DFT results

| Crystal | Space group | Case | Theory | Result |
|---|---|---|---|---|
| Ag1 Al1 S2 | P42/m, tetragonal | - | DFT (PBEsol) | ΔHf -0.7 eV atom⁻¹ |
| Cr1 V4 | R-3m, rhombohedral | - | SCAN | density of states within about 0.2 eV of the Fermi energy 1.366 states/eV per atom |
| β-Cr2N | - | +1% strain applied along the [1-100] axis | DFT (PBEsol) | density of states within about 0.2 eV of the Fermi energy 1.022 states/eV per atom; E_strained − E_unstrained 0.918 meV per atom; applied uniaxial stress (σ > 0 for tension) 3.577 GPa |
| As1 Au3 Ba2 Sn4 | P-4m2, tetragonal | - | rMS-RPBEl | calculated band gap 0.0 eV |
| O4 Ta1 Ti1 | Cmc21, orthorhombic | - | r2SCAN meta-GGA | atomic volume 12 Å³ per atom |
| As3 Ga1 In7 P5 | P3m1, trigonal | - | PET-OMat-S+D3(BJ) (machine-learned potential) | single-crystal elastic constant C44 24.64 GPa; Voigt-Reuss-Hill Poisson ratio ν_VRH 0.294; empirically predicted hardness HV 4.418 GPa; longitudinal sound velocity vl (polycrystalline) 4.479 km/s; shear sound speed (polycrystalline) 2.417 km/s; Debye temperature (elastic) 271.2 K |
| Al1 Se1 | I4/mmm, tetragonal | cell parameters taken from InSe | DFT (PBEsol) | avg. NN distance rNN 2.520 Å; mean distance between the aluminum site and the 6 closest atoms 2.851 Å |
| Al4 As3 In1 P2 | I-4m2, tetragonal | - | optB86b-vdW | hole effective mass (harmonic mean over directions) 0.261 m₀ |